Calculated properties

CaLa2Ag6 (P6/mmm) was studied in PBEsol, where its V/N equals 23.2 Å³/atom.
Within HSE06, Fe6MnCo2 (R-3) (remark: doubtful) is found to have a V/N of 12.6 Å³/atom.